First-principles data

We ran rev-vdW-DF2 on breakdown of CHCHCHCHC already adsorbed on N/Ti-terminated TiN(100) into CHCHCHC* and CH* (remark: this method missed its lab check) and found that its forward barrier Ea,fwd, referenced to the adsorbed reactant is 1.10 eV.

We ran rev-vdW-DF2 on Si3H8(a) → SiH3SiHSiH3(a) + H(a) on the Si-terminated (111) face of NiSi2 (remark: this method missed its lab check) and found that its forward barrier Ea,fwd, referenced to the adsorbed reactant is 0.50 eV and its ETS − E(gas-phase reactant) is -0.03 eV.

We ran r2SCAN+rVV10//rev-vdW-DF2 on the reaction Pt(CH3)2(cod)* → Pt(CH3)(cod)* + CH3* on Si-terminated PtSi(011) (axes b < a < c) (cod: 1,5-cyclooctadiene) (remark: the same calculation in rev-vdW-DF2 missed its lab check; it probably has a faster way to split; DFT didn't follow the whole path) and found that its forward barrier Ea,fwd, referenced to the adsorbed reactant is 0.42 eV and its ETS − E(gas-phase reactant) is -2.07 eV.

When the reaction CH3N(C)CH2C(CH)O* → CH3N(C)CH2CO* + CH* on Ni(111) is calculated with optB88-vdW//rev-vdW-DF2 (remark: the same calculation in rev-vdW-DF2 missed its lab check), the forward barrier Ea,fwd, referenced to the adsorbed reactant is 0.70 eV.

When the reaction N2H4* → 2 NH2* on Mo/N-terminated β-Mo2N(001) is calculated with RPBE//rev-vdW-DF2, the forward barrier Ea,fwd, referenced to the adsorbed reactant is 0.24 eV and the ETS − E(gas-phase reactant) is -0.60 eV.

We ran r2SCAN+rVV10//rev-vdW-DF2 on decomposition of adsorbed CH2C to adsorbed CH2 and adsorbed atomic carbon on the Ru(0001) surface (remark: the same calculation in rev-vdW-DF2 missed its lab check) and found that its forward barrier Ea,fwd, referenced to the adsorbed reactant is 1.49 eV.

We ran RPBE//rev-vdW-DF2 on C2H6* → C2H5* + H* on Rh(211) (remark: the reactant is unbound in this method, so this means little) and found that its forward barrier Ea,fwd, referenced to the adsorbed reactant is 0.69 eV.

We ran rev-vdW-DF2 on the reaction TiCpCl3* → TiCpCl2* + Cl* on Si-terminated C54-TiSi2(111) (remark: this method missed its lab check) and found that its forward barrier Ea,fwd, referenced to the adsorbed reactant is 0.39 eV and its ETS − E(gas-phase reactant) is -0.20 eV.

We ran optB88-vdW//rev-vdW-DF2 on the reaction Al(hfac)(CH3)* → Al(hfac)* + CH3* on Cu(111) (hfac: hexafluoroacetylacetonate) (remark: the same calculation in rev-vdW-DF2 missed its lab check) and found that its forward barrier Ea,fwd, referenced to the adsorbed reactant is 1.06 eV.

When the dissociation of adsorbed CH3CH2CH2CH2 into adsorbed CH3CH2CH2CH and H on the Co/Si-terminated CoSi(100) surface is calculated with rev-vdW-DF2 (remark: this method missed its lab check), the forward barrier Ea,fwd, referenced to the adsorbed reactant is 0.53 eV.

When dissociation of adsorbed CH3NH2 into CH2NH2* and H* on Si-terminated t-WSi2(112) (tetragonal) is calculated with rev-vdW-DF2 (remark: this method missed its lab check), the forward barrier Ea,fwd, referenced to the adsorbed reactant is 1.65 eV and the ETS − E(gas-phase reactant) is 0.37 eV.

We ran r2SCAN+rVV10//rev-vdW-DF2 on the reaction Al(N(CH3)2)2Cl* → Al(N(CH3)2)Cl* + N(CH3)2* on Al-terminated θ-CuAl2(001) (remark: the same calculation in rev-vdW-DF2 missed its lab check) and found that its forward barrier Ea,fwd, referenced to the adsorbed reactant is 0.67 eV and its ETS − E(gas-phase reactant) is -2.38 eV.